Calculations on Sr3Ru2S7 [I4/mmm] with MACE-MPA-0 (machine-learned potential) yield a mean atomic volume of 21.7 A^3/atom.
With M06-SX, we obtain for TaSi3C4 [#38] (at 6 GPa) a computed energy band gap of 0.00 eV.
Calculations on InGeS3 [#12] with r²SCAN+D3(BJ) yield a ΔH_f of -0.55 eV/atom.
Calculations on SiCl3 [#148] (-1.6% biaxial strain in the (0001) plane) with optB88-vdW (remark: doubtful) yield a CBM effective mass of 1.37 m₀.
With HSE06, we obtain for V2Ti4C3N3 [#156] a density of states N(E) averaged over approximately E_F ± 0.4 eV of 0.310 states/eV per atom, a spin polarisation in the vicinity of the Fermi level of 30.08 % and a largest local spin magnetic moment μ_spin of 0.767 Bohr magnetons.
Calculations on Fe2PtAl3 [P4/mmm] (-1% uniaxial strain along [100]) with r2SCAN yield a density of states N(E) averaged over approximately E_F ± 0.2 eV of 0.559 states/eV per atom, a spin polarisation in the vicinity of the Fermi level of -50.67 % and a largest local spin magnetic moment μ_spin of 0.318 Bohr magnetons.
With r2SCAN, we obtain for LiTaOsSn [#216] a bulk modulus of 186 GPa.
With LDA, we obtain for Ca3Ni7SiGe [#160] a computed energy band gap of 0.00 eV.
Calculations on Ba3NbFe2S9 [#164] with PBEsol yield a minimum optical phonon frequency ω_min at the Γ point (imaginary modes negative) of 38.76 cm^-1.
Calculations on Hf4NiPd7Zn4 [P-43m] (on the lattice of Hf4NiPd7Sn4) with HSE06 yield a density of states N(E) averaged over approximately E_F ± 0.4 eV of 0.477 states/eV per atom.
With HSE06, we obtain for Sr2BiPO6 [Cmc21] (on the lattice of Ca2BiPO6) (remark: doubtful) a reciprocal of the direction-averaged inverse hole effective mass of 5.319 m₀.
With PBEsol, we obtain for Ge4S3Te [C2/m] a mean atomic volume of 20.6 A^3/atom.
Calculations on Cs3ScF6 [#225] with r2SCAN yield a computed energy band gap of 7.17 eV.
With HSE06+D3, we obtain for ordered ZrS0.2Se1.8 [#156] (-2% biaxial strain in the (0001) plane) a computed energy band gap of 0.68 eV.
With PET-OMat-S (machine-learned potential), we obtain for Nb3Cu [#129] a minimum optical phonon frequency ω_min at the Γ point (imaginary modes negative) of 38.54 cm^-1.
Calculations on Sc3Se2S2 [#12] with PBEsol yield a density of states N(E) averaged over approximately E_F ± 0.2 eV of 0.447 states/eV per atom.
Calculations on ordered Ba0.5Sr0.5TlI3 [#146] (+1.5% uniaxial strain along [0001]) with HSE06 yield a computed E_g (direct) of 4.308 eV and a median of the optical transition energies of 6.656 eV.
With PBEsol, we obtain for TiNb2CoCu6 [P4mm] a density of states N(E) averaged over approximately E_F ± 0.2 eV of 0.783 states/eV per atom.
Calculations on HfZr5N5 [#12] with LDA yield a density of states N(E) averaged over approximately E_F ± 0.4 eV of 0.384 states/eV per atom.
With PBEsol, we obtain for LaIrGa5 [#123] a ΔH_f of -0.57 eV/atom.
With MACE-MPA-0 (machine-learned potential), we obtain for ordered K0.5Li0.5Sn2Br5 [#97] a ΔH_f of -1.11 eV/atom.
With HSE06, we obtain for Ti2Au2C [#166] a bulk modulus of 156 GPa.
Calculations on ordered Ga0.625Al0.375P0.125Sb0.875 [#25] with PET-OMAD-S (machine-learned potential) yield a mean atomic volume of 27.5 A^3/atom.
With HSE06, we obtain for In3AuAl3Ge2 [P-62m] (-1.2% biaxial strain in the (10-10) plane) a computed energy band gap of 0.00 eV.
Calculations on NiAs-type ScTe [#194] (-2.4% uniaxial strain along [11-20]) with PBEsol+SOC yield a computed energy band gap of 0.00 eV.
Calculations on LiAlSiGeO6 [#3] with HSE06 yield a computed energy band gap of 6.29 eV.
In the lab, NbGe2 (hexagonal, P6222) shows a formation enthalpy of -87.1 kJ/mol (298 K, derived from disproportionation temperature and thermodynamic data). Calculations on NbGe2 [#62] with HSE06 yield a ΔH_f of -0.30 eV/atom.
Measurements on unstrained SiO2 (quartz, P3121) find a band gap of 9.0 eV (approximate). With HSE06, we obtain for coesite (SiO2) (-0.8% uniaxial strain along [001]) (remark: doubtful: a label or description may not fit the structure that was computed) a computed energy band gap of 7.71 eV.
With optB88-vdW, we obtain for MoAl4 [#87] a density of states N(E) averaged over approximately E_F ± 0.2 eV of 0.536 states/eV per atom.
With rev-vdW-DF2, we obtain for Hf3SSe2Te3 [#156] (-0.8% biaxial strain in the (0001) plane) a density of states N(E) averaged over approximately E_F ± 0.2 eV of 0.248 states/eV per atom, a strain energy of 1.308 meV/atom and an average of the two in-plane principal stresses (tension taken as positive) of -0.959 GPa.
With N12, we obtain for Sr2RhAl [#160] a mean atomic volume of 31.7 A^3/atom.
With PBEsol, we obtain for Ta2WMoCo8 [P3m1] a density of states N(E) averaged over approximately E_F ± 0.4 eV of 1.483 states/eV per atom, a spin polarisation in the vicinity of the Fermi level of -2.29 %, a Voigt–Reuss–Hill shear modulus of 126.6 GPa, a Young's modulus (Voigt–Reuss–Hill average) of 331.3 GPa, an elastic stiffness c11 of 498.4 GPa and an elastic stiffness c12 of 192.4 GPa.